Calculated properties

DFT (r2SCAN) run on orthorhombic Y₃TeO₇ (#63) finished: enthalpy of formation = -2.97 eV atom⁻¹